Simulation summary

According to PBEsol, the band of the Si-O stretch of OH bonded to Si (mixed with the motion of the slab's own bonds; the higher in wavenumber of 2 such; one mode per cell) at the reacting site before the step O-HfI3* + H2O → O-HfI2(OH)* + HI (earlier: HfI4 binds at O-H and loses I as HI) on α-cristobalite SiO$_2$(101) with a single-silanol density of 4.9 nm⁻² (simulation cell of 1.6 nm²) (remark: not checked against measurements) has a per-cell infrared absorption intensity for light polarized normal to the surface of 0.1 km/mol.